Calculated properties

Mn₂Pd₁₂BiSb in #139 (spin polarization neglected) was studied in revTPSS, where its D(E) averaged from about 0.4 eV below to about 0.4 eV above EF equals 1.423 states/eV per atom.

Within r²SCAN, YMnPdGe₂ in #119 is found to have a magnetic moment of 0.80 μ_B/atom.

Within HSEsol, FeNi₅ in #123 is found to have a magnetic moment of 1.11 μ_B/atom.

PtAg3Ga4 in R3 was studied in r²SCAN, where its mean atomic volume equals 16.4 Å³/atom.

Within r2SCAN+D3(BJ)+SOC, PdAu4Ag3 in I4/mmm (+1.2% biaxial strain in the (001) plane) is found to have a D(E) averaged from about 0.2 eV below to about 0.2 eV above EF of 0.292 states/eV per atom, a strain energy per atom of 1.454 meV per atom and a mean in-plane stress (negative in compression) of 1.091 GPa.

In₄GeSb₂Te in #121 was studied in PET-OMAD-S+D3(BJ) (machine-learned potential), where its enthalpy of formation equals -0.01 eV/atom.

Within r²SCAN, IrRh₆Zn in #123 is found to have a lattice parameter a of 3.800 Å, a c-axis length of 7.618 Å, a mass density of 13.21 g/cm^3 and a mean NN distance of 2.676 Å.

GeI₃ in #148 was studied in HSE06+D3, where its calculated energy band gap equals 2.89 eV.

Within r²SCAN, VNi₂Zn₃ in #123 is found to have a mass density of 8.284 g/cm^3, a mean NN distance of 2.511 Å, a lattice parameter a of 2.667 Å, a c-axis length of 10.27 Å and a mean bond length between the V site and its 12 nearest neighbours of 2.681 Å.

Sn2S3Se in P-1 was studied in r2SCAN+D3(BJ), where its enthalpy of formation equals -0.54 eV/atom.

Within BEEF-vdW, Ta₂Ti₃ in #12 is found to have a D(E) averaged from about 0.2 eV below to about 0.2 eV above EF of 1.916 states/eV per atom.

Within vdW-DF-C09, CdHfN₂ in #156 is found to have a direction-averaged hole mass mh (harmonic mean) of 0.347 mₑ, an arithmetic mean of the Voigt and Reuss shear moduli of 43.95 GPa, a VRH Young's modulus of 121.8 GPa, a single-crystal elastic constant C11 of 319.8 GPa and a single-crystal elastic constant C12 of 111.3 GPa.

In₂GaTe₂S in #99 was studied in rev-vdW-DF2, where its reflectivity R(λ = 589 nm) equals 38.84 %, its refractive index n (λ = 589 nm) equals 3.367, its extinction coefficient k at 589 nm equals 1.718, its refractive index n (λ = 193 nm) equals 0.902 and its extinction coefficient k at 193 nm equals 1.948.

Within HSE06, HfTa3O6 in R-3 is found to have a calculated minimum direct band gap of 2.245 eV.

Within MACE-MPA-0 (machine-learned potential), Ba₄Al₂Ge₂AsP in #6 (remark: doubtful: it relaxed to a cell whose proportions differ from the given one's by over 8%) is found to have an enthalpy of formation of -0.70 eV/atom.

Within PBEsol, Ta₂P₂SO in #2 is found to have an enthalpy of formation of -1.10 eV/atom.

Within AM05, HgZn₅S₅Se in #156 is found to have a calculated energy band gap of 0.97 eV.

Ta4Ge3P in R-3m was studied in r2SCAN+SOC (remark: doubtful: it includes the strain energy of another functional's geometry), where its enthalpy of formation equals -0.10 eV/atom.

Within MACE-MPA-0 (machine-learned potential), WAgCoCu in F-43m is found to have a mean atomic volume of 14.0 Å³/atom.

Within MACE-MPA-0 (machine-learned potential), Y₂AsSb in #156 is found to have a mean atomic volume of 27.8 Å³/atom.

Mn₆Si₃Ge in #160 was studied in PBEsol, where its magnetic moment equals 0.59 μ_B/atom.

Hf₂CoNi₃Si₄ in #8 ([001]–[010] shear strain: +2.25%) was studied in rSCAN, where its calculated energy band gap equals 0.00 eV.

Within PBEsol, Ca₂Co₃Cd in #166 is found to have a calculated energy band gap of 0.00 eV.

VRhCoPd in #47 was studied in MACE-MPA-0 (machine-learned potential), where its arithmetic mean of the Voigt and Reuss shear moduli equals 117.0 GPa, its VRH Young's modulus equals 296.4 GPa, its Poisson's ratio (Voigt–Reuss–Hill average) equals 0.266, its isotropic aggregate VP equals 6.070 km s⁻¹, its polycrystalline shear wave velocity equals 3.425 km s⁻¹ and its θD^el equals 478.9 K.

Co₃PtNi₂ in #141 was studied in PET-OMat-S (machine-learned potential), where its lowest zone-centre optic mode frequency (negative when imaginary) equals 84.07 1/cm.

Within PET-OMAD-S (machine-learned potential), BAlPSb in #115 is found to have a lowest zone-centre optic mode frequency (negative when imaginary) of 54.60 1/cm.

Within PBEsol, triclinic CaGe₂O₅ is found to have a calculated energy band gap of 2.68 eV.

Within HSE06, Hf₂Zr₂Al₃ in #191 (+2% biaxial strain parallel to (0001)) is found to have a D(E) averaged from about 0.2 eV below to about 0.2 eV above EF of 0.277 states/eV per atom, a strain energy per atom of 12.89 meV per atom and a mean in-plane stress (negative in compression) of 4.988 GPa.

Within HSE06+D3(BJ), C9H5N in P-1 (+1.5% biaxial strain in the (010) plane) (remark: doubtful: the cell may not be fully relaxed) is found to have a calculated energy band gap of 3.85 eV.

RuNiSi in #129 was studied in HSE06, where its magnetic moment equals 0.60 μ_B/atom.

RuFeP₄ in #10 (+2% biaxial strain parallel to (001)) was studied in MACE-MPA-0 (machine-learned potential), where its mean atomic volume equals 14.1 Å³/atom.

Pt₅SSe₈Te in #156 (+2.25% biaxial strain parallel to (0001)) was studied in rev-vdW-DF2, where its calculated energy band gap equals 0.00 eV.